DFT results

Crystal, Space group, System, Functional, Result
orthorhombic Mn4Fe5Ga2Ge3 (010) surface, Cmmm, -, RPBE, ΔE_N (RPBE) -0.23 eV; ΔE_O (RPBE) 0.04 eV; ΔE_N* − ΔE_O* (RPBE) -0.27 eV
UNiC2, P4/nmm, (110) surface, RPBE, ΔE_N (RPBE) -0.32 eV
orthorhombic LaEuRu6B4 (001) surface, Pmmm, -, RPBE, ΔE_N (RPBE) -1.29 eV; ΔE_O (RPBE) -1.16 eV; ΔE_N* − ΔE_O* (RPBE) -0.13 eV
tetragonal Rh6AsP2 (001) surface, I4/mmm, -, RPBE, ΔE_N (RPBE) 0.14 eV; ΔE_O (RPBE) 1.14 eV; ΔE_N* − ΔE_O* (RPBE) -1.00 eV
hexagonal YNiIn (11-21) surface, P-62m, -, RPBE, ΔE_N (RPBE) -0.98 eV